With PBEsol on r²SCAN+rVV10 geometries, we obtain for a slab model of the orthorhombic Pbcn ZrO2 (011) surface (free-standing, 8 cation layers) (indices based on a 5.0 × 5.6 × 5.2 Å unit cell, bare surfaces) (remark: not checked against measurements; the Pbcn crystal isn't quite a minimum; it may have no barrier to the lower form; only metastable) a specific surface energy (mean of both faces) of 1.5 J/m^2. Calculations on an excess Ni atom in non-crystalline GeS2 (lowest-energy site per supercell, averaged over supercells) with r2SCAN meta-GGA (remark: not checked against measurements; a learned potential made the glass; the guest binds to a flaw of the glass in some cells; charge or spin leaves the guest in some cells) yield a (+1/0) level relative to the valence band maximum of 0.24 eV. Calculations on Ti(CH3CH(CH2)O)(CH3CH(CH3)O)3 adsorbed on Si/Ti-terminated Ti5Si3(0001) with rev-vdW-DF2 (remark: the program warned about an electronic state) yield a max. Ti-O bond length (adsorbate) of 2.15 Å and a max. C-O bond length (adsorbate) of 1.45 Å. With ωB97X-D3(BJ), we obtain for the gas-phase TS for protolytic formation of W(CH3CH2O)Br4 from WBr5 and CH3CH2OH with release of HBr (on the doublet surface) a r(H–Br) for the bond being formed of 1.57 Å and a Mayer bond order of the incipient H···Br bond of 0.69. With HSE06 hybrid DFT, we obtain for the H-decorated O vacancy close to the interface of Al2O3 on Ge(001) (d = 0.4 Å from interface 1 (upper Ge(001)/a-Al2O3 interface) into amorphous Al2O3) (remark: one site in one model; includes a wider rearrangement of the stack; its rebonding leaves an atom further out short of a bond; not checked against measurements) an energy gained by binding H, relative to interstitial H 5.8 Å into a-Al2O3, for EF at the Ge conduction-band edge of 0.09 eV. Calculations on the reaction Ru(EtCp)2* → Ru(EtCp)* + (EtCp)* on Ru(0001) precovered with 7.5 CO per nm² (A = 1.59 nm²) with rev-vdW-DF2 (remark: this method missed its lab check on clean surfaces' barriers; any barrier to entering the layer is left out; DFT didn't follow the whole path) yield an energy of the activated complex relative to the reactant in the gas phase of -0.68 eV. With DFT (PBEsol), we obtain for the band of the Si-B stretch of BH2 bonded to Ge and Si (one mode per cell) at the reacting site after the step BH3(g) → BH2* + H* (at the two atoms of one dimer (bare Si and bare Ge)) on otherwise H-covered Si(001)-2×1 (2.4 nm² cell) (remark: other bonds also changed, which the equation doesn't show; the product may have lower forms) a d_avg of the bonds involved in the stretching mode of 2.069 Å. With HSE06 on r²SCAN geometries, we obtain for an O atom (bonded to 1 In, 1 Ga and 2 Zn; 3.04 Å from the defect) at an O vacancy holding two H (charge 0; as two H on metals; the missing O was bonded to 1 Ga and 3 Zn; nearest metals Ga at 1.6 Å, Zn at 2.1 Å, Zn at 2.2 Å, Zn at 2.7 Å and Zn at 3.4 Å) in amorphous multicomponent oxide with In, Ga and Zn cations in a mole ratio of 1:3:6 (remark: such values missed their lab check; a learned potential made the glass; the sign means little, as η is near 1) a C_Q(¹⁷O) of 2.77 MHz. With RPBE//rev-vdW-DF2, we obtain for the reaction 5 Ni(CH2CHCH2)Cp(g) + 8 AlI3(g) + 5/2 H2(g) → Ni5Al3(s) + 5 AlCp(g) + 5 C2H2(g) + 12 I2(g) + 5 CH4(g) (remark: this method missed its lab check, putting depositions too far uphill) a ZPE-uncorrected reaction energy (electronic energies only) of 23.59 eV, a reaction free energy ΔG(T = 200 °C, pi = 1 bar for each gas) of 16.04 eV, a reaction free energy ΔG(T = 300 °C, pi = 1 bar for each gas) of 14.54 eV and a reaction free energy ΔG(T = 400 °C, pi = 1 bar for each gas) of 13.06 eV. Calculations on a surface O atom (bonded to H and Hf, and to Si of the adsorbate; donating an H bond to Br; 0.1 Å above the adsorbate-free surface's top heavy atom) beside reacted SiBr4 (split into Br3Si (on Hf and O) and Br (on Hf)) on hydroxylated monoclinic HfO2(-111), with 2.3 terminal OH and 2.3 bridging OH per nm² (coverage 0.76 per nm²) with PBEsol ΔSCF on r²SCAN+rVV10 geometries (remark: its lab check passed, but had no case like this; other products may be lower) yield a binding energy Eb of the oxygen 1s level with respect to the vacuum level of the surface without adsorbates (calibrated to one measured line) of 537.60 eV and a ΔBE(O 1s) vs. the substrate peak of 2.25 eV. With binary-encounter-Bethe (BEB) theory on G0W0 levels//ωB97X-D3(BJ), we obtain for gaseous InF3(py) (name: trifluoro(pyridine)indium) (remark: not checked against measurements) a total electron-impact ionization cross section Q_ion(12 eV) of 0.0931 Å², a total electron-impact ionization cross section Q_ion(15 eV) of 1.29 Å², a total electron-impact ionization cross section Q_ion(20 eV) of 4.77 Å², a total electron-impact ionization cross section Q_ion(30 eV) of 10.7 Å², a total electron-impact ionization cross section Q_ion(50 eV) of 16.9 Å² and a total electron-impact ionization cross section Q_ion(70 eV) of 19.0 Å². With rev-vdW-DF2, we obtain for the band of the antisymmetric B-Cl stretch of Cl bonded to B (mixed with the skeletal bend at B bonded to two Cl and O; one mode per cell) at the reacting site after the step O-SiMe3* + BCl3 → O-BCl2* + SiMe3Cl (earlier: SiMe3(NMe2) binds at O-H and loses NMe2 as HNMe2) on hydroxylated α-cristobalite SiO2(101) (single silanols, 4.9 OH/nm²) (simulation cell of 1.6 nm²) (remark: the product may have lower forms) a d_avg of the bonds involved in the stretching mode of 1.764 Å.